Computed values

We ran revPBE on AlB₂N₃ in I4̄m2 (+1.6% isotropic strain within the (001) plane) and found that its electron effective mass is 0.40 m₀.

When AlBPSb in P3m1 is calculated with PBEsol on HSE06 bands+SOC, the basal-plane hole mobility at room temperature is 1509 cm²/Vs, the c-axis μp at room temperature is 441.8 cm²/Vs, the hole mobility parallel to the applied stress at room temperature is 441.8 cm²/Vs and the mean hole mobility transverse to the applied stress at room temperature is 1509 cm²/Vs.